BLYP gives In substituting for Mg in Mg2Ga (space group P63/mmc) (1 in 36) (remark: doubtful: it includes the strain energy of another functional's geometry) a ΔE_sub of 0.09 eV. PET-OMat-S (machine-learned potential) predicts that lead replacing indium in SrNi₄In₂ (space group I4/mcm) (1 out of 8) has a ΔE_sub of 0.51 eV. MS-PBEl gives germanium replacing indium in ScPt₆In (space group P4/mmm) (1 out of 4) (remark: doubtful: it includes the strain energy of another functional's geometry) a ΔE_sub of 0.41 eV. HSE06 hybrid DFT gives Y substituting for Ba (7-fold site) in orthorhombic Ba2SiO4 (space group Pnma) (1 in 8) (remark: doubtful: it includes the strain energy of another functional's geometry) a ΔE_sub of 1.71 eV.